r2SCAN gives CaFe3Al9 [C2/m] a resistivity times mean free path along worst axis of 26.9 ×10⁻¹⁶ Ω m² and a spin polarisation of current of 44 %.